Simulation summary

Ge(111), with one H on each top Ge atom, etch step (*Ge)SiI3 + I(g) → *Ge• + SiI4(g) (I• breaking the last Si-Ge back bond, from the Si side), 1.25 nm² cell by r2SCAN+rVV10 (remark: not checked against measurements; its electronic state is in doubt) => desorption energy of the gaseous product 0.41 eV
α-cristobalite SiO2(101) with single silanols (one OH per surface Si) at 4.9 per nm², reaction O-Ni(dmamp)* + H2O → O-Ni(OH)* + Hdmamp (co-reactant's ligand exchange; following O-H* + Ni(dmamp)2 → O-Ni(dmamp)* + Hdmamp; the grafted Ni is bonded to one O and one OH of the surface; dmamp = 1-dimethylamino-2-methyl-2-propoxo), 1.63 nm² slab cell by r2SCAN+rVV10 (remark: not checked against measurements; the reference surface isn't in its lowest form; the reference surface relaxed to a lower form) => desorption energy of the gaseous product 1.60 eV
bare GaP(110), etch step *PH2 + *PH → *P + PH3(g) (PH3 forming from PH2 and a neighbouring PH; once the site has reacted with 3 HBr), 1.25 nm² cell by RPBE//r2SCAN+rVV10 (remark: not checked against measurements; a better way to the gas may need less; the product's form varies between like surfaces) => desorption energy of the gaseous product -0.11 eV
H-terminated Si(100)-(2×1) with one H per dimer atom, reaction Si-H* + SiH2(NMe2)2 → Si-SiH2(NMe2)* + HNMe2 (ligand exchange on a hydrogen-ended surface), periodic cell with a 1.18 nm² cross section by RPBE//r2SCAN+rVV10 (remark: not checked against measurements; includes a rearrangement after desorption; the by-product is still bonded) => desorption energy of the gaseous product -0.89 eV